First-principles data

1. reduced-density amorphous InGaZnO4 (ρ = 5.24 g cm⁻³), Ga atom (bonded to 4 O; 3.17 Å from the defect) at an O vacancy holding two H (charge +2; as one H on metal and a hydroxyl; the missing O was bonded to 2 In and 1 Ga; nearest metals Ga at 1.8 Å, In at 2.3 Å, In at 2.4 Å, Ga at 3.2 Å and In at 3.4 Å): r2SCAN meta-GGA (remark: not checked against measurements; a learned potential made the glass; without the cell's charged background, about 0.2 eV higher per unit of positive charge; with the core hole its sign may differ) ΔEB(Ga 1s, initial state) with respect to the pristine-film Ga average -0.32 eV, initial-state Ga 1s core-level binding energy shift relative to the same atom in the defect-free structure 0.32 eV